r²SCAN gives BrClNa2O6 (P2_1, monoclinic) a d_NN(Cl–O) of 1.49 Å, a d_NN(Br–O) of 1.66 Å and a d_NN(Na–O) of 2.35 Å.